Computed values

Compound & Space group & Case & Functional & Remark & ⁹¹Zr isotropic hyperfine coupling constant [MHz] \\
\hline
monoclinic ZrO$_2$ & P2$_1$/c & N–N complex (NO–NO), charge +2, spin 1, on the O site with 3 Zr at a mean 2.09 Å and the O site with 3 Zr at a mean 2.09 Å, about C1 symmetry, nucleus: Zr with 6 O at 2.03 to 2.31 Å and 1 N at 2.35 Å, 3.13 Å from the atom with the most spin & DD-PBE0 on HSE06 geometries & the ground state is unsure; the isotropic part is numerically unsure by about 3 MHz; the isotropic part lacks core polarization & -21.9 \\